## InGaZnO$_4$ in a low-density amorphous state at 5.24 g/cm³, O atom (bonded to 2 In, 1 Ga and 1 Zn at 1.82 to 2.65 Å), pristine, quenched model 6
r2SCAN meta-GGA results
remark: such values missed their lab check; a learned potential made the glass
¹⁷O QCC (C_Q): -4.23 MHz
quadrupole asymmetry parameter η: 0.32